Calculated properties

optB86b-vdW run on parallel bilayer of Sb2Te3 midway between AbCaB CaBcA and AbCaB AbCaB stacking, atomic planes listed from the bottom, A/B/C for anions and a/b/c for cations (remark: not checked against measurements; sensitive to the choice of valence shells) finished: energy relative to AbCaB CaBcA stacking = 59.85 meV per unit cell, interlayer spacing between the facing atomic planes = 3.076 Å
HSE06-D3(BJ) on r2SCAN+rVV10 geometries run on parallel bilayer of Bi2SeTe2 in AbCaB AbCaB stacking, atomic planes listed from the bottom, A/B/C for anions and a/b/c for cations (remark: not checked against measurements; sensitive to the layer spacing, which this method didn't relax) finished: energy relative to AbCaB CaBcA stacking = 53.57 meV per unit cell